Calculated properties

compound & symmetry & method & theoretical energy band gap [eV] \\
\hline
Mg-Au-Sn compound MgAu$_{2}$Sn & Pm & HSE12 & 0.00 \\
BeZn3Te4 & P-43m & HSE06 hybrid DFT & 2.71 \\
PbZn$_{3}$Se$_{2}$Te$_{2}$ & Amm2 & HSE06 hybrid DFT & 1.56 \\
Sr$_{2}$BN$_{2}$H & R-3m & r2SCAN meta-GGA & 3.31 \\